LDA run on Xe in Im-3m, at 4.5 GPa finished: V/N = 38 Å³/atom